DFT results

1. ordered In₀.₇₅Al₀.₂₅P (P-43m): HSE06 with spin-orbit coupling where it matters, at 300 K hole density-of-states effective mass (HSE06) 1.28 m0
2. A15 Cr₃Si, (110)-oriented surface: r2SCAN surface formation energy 2.6 J/m2
3. NdPdZn (P-62m), point defect Hᵢ: r2SCAN (remark: 4f moments left out) binding energy Eb of one inserted H atom 0.14 eV, relaxation volume Ω_rel of an interstitial hydrogen atom 4.3 Å3, total magnetic moment of the cell with one extra H atom relative to the pristine cell 0.00 μ_B
4. Ba₂Ca₂Bi₃ (Fdd2): r2SCAN+rVV10 Wulff-shape surface energy Σγ_hkl A_hkl/ΣA_hkl 0.534 J/m2, percentage area of the main crystallographic form in the equilibrium habit 24 %, flatness of the equilibrium crystal habit 1.04, elongation of the equilibrium crystal habit 1.04, Wulff crystal sphericity 0.96, energy of formation of a 5 nm nanocrystal -0.906 eV/atom
5. Ni₅B₂ (C2/c), (111)-oriented surface, spin polarisation off: PBEsol surface formation energy 2.6 J/m2
6. Ti₂V₂C₃ (R-3m), (10-17)-oriented surface: r2SCAN+rVV10 electron work function 4.5 eV
7. MgCdSn2P4 (I-4): r2SCAN shear modulus μ 30 GPa, modulus of elasticity in tension 79 GPa
8. Nb₁₆O₂₄F (P-1), spin polarisation off: r2SCAN ΔHf -2.5 eV/atom
9. ZrNb₇Ga₂₄ (P4/mmm): r2SCAN ΔHf -0.4 eV/atom
10. Mg₂Ga₂Te₂S₃ (P-3m1): r2SCAN+rVV10 volume per atom 24 Å3/atom
11. P4O8 (C2/c): r2SCAN+rVV10 bulk modulus 18 GPa
12. PbTiO₄ (P2/c), (010)-oriented surface: r2SCAN Ead (intact H₂, r2SCAN) -0.09 eV
13. Ag₄Bi₂O₅ (Pnna): HSE06 calculated direct gap Eg^dir 3.01 eV, density 8.03 g/cm^3, energy relative to competing phases 10 meV per atom
14. Ba₃Mn₂O₈ (R-3m): HSE06 ΔHf -2.2 eV/atom
15. Ti₃Ge (I-4): LDA spin-fluctuation contribution μs to the electron-electron repulsion 0.49
16. Ba₄As₃ (I-43d): r2SCAN+rVV10 site magnetic moment (max.) 0.08 μ_B, μ0M 0.02 T, spin polarization ratio at the Fermi energy (absolute value) 20 %
17. chalcopyrite CuBSe₂: HSE06+D3 volume per atom 16 Å3/atom
18. SrCO (I4mm): r2SCAN calculated direct gap Eg^dir 0.64 eV
19. pyrochlore Sc₂Si₂O₇: HSE06 calculated band gap Eg 5.7 eV
20. NiV₂Te₂O₁₀ (P-1), element: V: PBEsol+U+V average U value from linear response theory 6.91 eV, average metal–ligand intersite Hubbard V from linear response 1.27 eV, d-state share of the valence band edge calculated with PBEsol+U+V 3 %
21. MnSnF₄ (P-1): r2SCAN+U site magnetic moment (max.) 4.25 μ_B, μ0M 0.00 T, energy by which FM order is favored over the best competing order -10 meV per magnetic atom
22. Sr₉Ge₅ (P6₃/m): r2SCAN net spin moment 0.0 Bohr magnetons per atom
23. NbW8 (I4/mmm): r2SCAN hydrogen adsorption energy calculated with the r²SCAN functional -1.06 eV, r2SCAN adsorption energy of H relative to that of Cl 1.34 eV
24. BiSnO₂Cl (I4mm): the RPA on parting layers (on PBEsol's orbitals, with r2SCAN+rVV10's spacing and relaxation) exfoliation energy per unit area at the RPA level 24.9 meV Å⁻²
25. Sm3BiO6 (R-3): r2SCAN density 7.58 g/cm^3, energy relative to competing phases 48 meV per atom
26. NiPdSi2 (Pmc21): r2SCAN elongation of the equilibrium crystal habit 1.07, flatness of the equilibrium crystal habit 1.13, percentage area of the main crystallographic form in the equilibrium habit 19.1 %, Wulff-shape surface energy Σγ_hkl A_hkl/ΣA_hkl 1.55 J/m2, energy of formation of a 5 nm nanocrystal -0.317 eV/atom, Wulff crystal sphericity 0.95
27. ZrNbGe (Pnma), (111)-oriented surface: r2SCAN surface formation energy 2.3 J/m2
28. Ta₅W (C2/m): r2SCAN shear modulus μ 71 GPa, modulus of elasticity in tension 193 GPa
29. Ho₃GaSe₂ (Immm): r2SCAN (remark: 4f moments left out) net spin moment 0.0 Bohr magnetons per atom
30. Sr₂CaAlO₄F (Ima2): DD-r2SCANH with spin-orbit coupling DD-r²SCANH direct–fundamental gap difference Eg,dir − Eg 0.42 eV
31. Ti₄Co₄Ge₇ (I4/mmm): PBEsol volume per atom 14 Å3/atom
32. Zn5Se4S (R3m), neutral Se vacancy: HSE06 change in net magnetic moment per vacancy 0.00 μ_B